{"formula": "InLi3O2", "sg": "Cmme", "xc": "PBEsol", "mean atomic volume [Å³ per atom]": 13.8}